Computed values

Within PBEsol, Ga2PAs (#8) (+1% biaxial strain in the (010) plane) (remark: doubtful) is found to have a static dielectric constant of 14.4.
In5Ni (#51) was studied in MACE-MPA-0 (machine-learned potential) (remark: without LO-TO splitting), where its highest zone-center phonon frequency equals 191 cm⁻¹.
Within PBEsol, Al4CuNiRh2 (#38) is found to have a lowest optical phonon at the zone centre (negative if imaginary) of 93.97 cm⁻¹.
Within r2SCAN+D3(BJ), TaHf2Se6 (C2/m) is found to have a mean distance from the Hf site to its 6 nearest neighbours of 2.659 Å.
Within revTPSS, AgPdSr2 (#225) (remark: doubtful: it includes the strain energy of another functional's geometry) is found to have a formation energy of -0.27 eV per atom.
Within r²SCAN, Mo2Nb2CN3 (#156) (at 3 GPa) is found to have a volume of 10.5 Å³ per atom.
Within HSE06, CrHf3Se8 (#164) is found to have a calculated band gap of 0.00 eV.
Ni2Pd (#164) was studied in LDA, where its volume equals 11.6 Å³ per atom.
Within SG4, InAgAu4 (#65) is found to have a volume of 17.6 Å³ per atom.
Zn4Pt5Ni (#123) was studied in MACE-MPA-0 (machine-learned potential), where its formation energy equals -0.47 eV per atom.
Within r2SCAN+D3(BJ), AgH4C2N3Te2 (#14) is found to have a volume of 15.6 Å³ per atom.
Within PBEsol, Pd3Sb (#221) is found to have a density of states within about 0.2 eV of the Fermi level of 0.758 states/eV per atom, a mean Fermi velocity of 3.743 10⁵ m/s, a shear modulus (Hill average) of 45.57 GPa, a Young's modulus (Hill average) of 125.9 GPa, an elastic constant C11 of 228.3 GPa and an elastic constant C12 of 151.2 GPa.